Calculated properties

an As monovacancy near the interface of HfO2-capped, In-terminated InAs(001) (1.9 Å from interface 1 toward the InAs bulk, top cation-terminated (001) InAs/HfO2 boundary, bonds to 4 In) was studied in hybrid DFT (HSE06) (remark: one site in one model; shallow levels aren't counted), where its stable charge state at the VBM of InAs equals 3 e and its stable charge state for the Fermi level at the InAs conduction band minimum equals 1 e.